DFT results

We ran r2SCAN+rVV10 and r2SCAN on In2Te2Se in Cc, No. 9 and found that its strongest infrared line is 145 cm-1, its strongest infrared line's intensity is 128 km/mol, its total infrared intensity is 742 km/mol and its highest polar longitudinal frequency is 236 cm-1.
We ran r²SCAN on LiCa4B3N6 in Im-3m, No. 229 and found that its strongest infrared line is 1762 cm-1, its strongest infrared line's intensity is 4864 km/mol, its total infrared intensity is 10956 km/mol and its highest polar longitudinal frequency is 1795 cm-1.
When GdAlO3 in R-3c is calculated with r2SCAN and HSE06, the strongest infrared line is 450 cm-1, the strongest infrared line's intensity is 1945 km/mol, the total infrared intensity is 4339 km/mol and the highest polar longitudinal frequency is 776 cm-1.
When α-Mg3Sb2 is calculated with r2SCAN+rVV10 and r2SCAN, the strongest infrared line is 122 cm-1, the strongest infrared line's intensity is 855 km/mol, the total infrared intensity is 2419 km/mol and the highest polar longitudinal frequency is 269 cm-1.
When ZnBeS2 in Pmc21 is calculated with r²SCAN, the strongest infrared line is 463 cm-1, the strongest infrared line's intensity is 506 km/mol, the total infrared intensity is 1763 km/mol and the highest polar longitudinal frequency is 623 cm-1.
We ran r2SCAN+U and HSE06 on Na2CoGeO4 in Pc and found that its strongest infrared line is 701 cm-1, its strongest infrared line's intensity is 556 km/mol, its total infrared intensity is 3505 km/mol and its highest polar longitudinal frequency is 796 cm-1.
When CrVF5 in C2/c, No. 15 is calculated with r2SCAN+U and HSE06, the strongest infrared line is 552 cm-1, the strongest infrared line's intensity is 965 km/mol, the total infrared intensity is 2531 km/mol and the highest polar longitudinal frequency is 734 cm-1.
We ran r2SCAN+U+rVV10 and HSE06 on CoMnS2 in P-4m2, No. 115 and found that its strongest infrared line is 240 cm-1, its strongest infrared line's intensity is 812 km/mol, its total infrared intensity is 1174 km/mol and its highest polar longitudinal frequency is 354 cm-1.